Calculations on α-O₅V₂ [#59] with rev-vdW-DF2 yield a theoretical band gap of 1.63 eV. When it is measured, the optical gap is 2.2 eV (orthorhombic, single crystal, optical absorption edge).
With PBEsol0, we obtain for GaIn₇Se₅Te₃ [#156] (pressurized to 1.5 GPa) a theoretical band gap of 1.14 eV.
Calculations on GeILaZn [#166] with rev-vdW-DF2 yield a theoretical band gap of 0.47 eV.
Calculations on HfTe [#129] (biaxial ε_∥ = +3.6%, (001) plane) with HSE06+D3(BJ) (remark: doubtful: it relaxed to a cell whose proportions differ from the given one's by over 8%) yield a theoretical band gap of 0.00 eV.
With r²SCAN, we obtain for GeO₆V₂ [#12] (AFM, alternating (010) planes) a theoretical band gap of 0.00 eV.
Calculations on NbO₂ [#225] with HSE06 (remark: doubtful: a missing or small moment may come from starting with too little spin, or none) yield a theoretical band gap of 0.00 eV. As measured, NbO2 (I41/a) has a band gap of 0.88 eV.
Calculations on C₂MoN₄RuTa₄ [#8] (biaxial ε_∥ = +1%, (001) plane) with HSE06 yield a theoretical band gap of 0.00 eV.
With r2SCANh+SOC, we obtain for CaS₃Sn₂ [#164] (pressurized to 4.5 GPa) a theoretical band gap of 0.78 eV.
Calculations on CoFe₄Nb [#216] with rev-vdW-DF2 yield a theoretical band gap of 0.00 eV.
Calculations on C14H14Cl2N2OZn [P-1] with GW (G₀W₀@PBEsol) yield a theoretical band gap of 3.82 eV.
Calculations on Co₃NiPt₂ [#156] (at the lattice parameters of Ru₃Pt₂Ni) with PBEsol yield a theoretical band gap of 0.00 eV.
With v2-sregTM, we obtain for MoNb₂Ti [#123] (+1% [001] uniaxial strain) a theoretical band gap of 0.00 eV.
With PBE0, we obtain for Cd₂Mg₆S₉Te₃Zn₄ [#6] a theoretical band gap of 2.12 eV.
Calculations on C₆H₅I₂N [#19] with AK13 yield a theoretical band gap of 3.32 eV.
With HSE06, we obtain for UBi2O6 [P-3m1] (+0.5% biaxial strain in the (0001) plane) a theoretical band gap of 2.69 eV.
Calculations on W3S2Se2Te2 [P3m1] (-3% biaxial strain in the (0001) plane) with LDA (remark: doubtful: the gap is so narrow that the bands may be crossed or inverted) yield a theoretical band gap of 0.07 eV.